DFT results

At the r2SCAN level, Y5AgGa2 [I4/mcm] shows a real part of the dielectric constant at a wavelength of 633 nm of -8.3 and an ε″(633 nm) of 11.
According to r2SCAN, SrAg2ZnGa [Imm2] has a real part of the dielectric constant at a wavelength of 633 nm of -15 and an ε″(633 nm) of 16.
At the r2SCAN level, the Co-Ir compound CoIr [C2/m] shows a real part of the dielectric constant at a wavelength of 633 nm of -7.9 and an ε″(633 nm) of 39.
According to r2SCAN, the Ca-Al compound Ca₅Al₉ [R3̄m] has a real part of the dielectric constant at a wavelength of 633 nm of -0.61 and an ε″(633 nm) of 23.
At the r2SCAN level, the Nb-Pd-Pt compound Nb₄Pd₄Pt₃ [C2/m] shows a real part of the dielectric constant at a wavelength of 633 nm of -0.92 and an ε″(633 nm) of 22.
At the r2SCAN+rVV10 level, Cu₂HgGeTe₃S [Cm] shows a real part of the dielectric constant at a wavelength of 633 nm of 8.6 and an ε″(633 nm) of 8.0.
According to r2SCAN, the Ti-Pd-Zn compound Ti₄PdZn₅ [P4/mmm] has a real part of the dielectric constant at a wavelength of 633 nm of -2.3 and an ε″(633 nm) of 20.
According to r2SCAN, the Sr-Ag-Zn compound SrAg₈Zn₄ [I4/mmm] has a real part of the dielectric constant at a wavelength of 633 nm of -20 and an ε″(633 nm) of 12.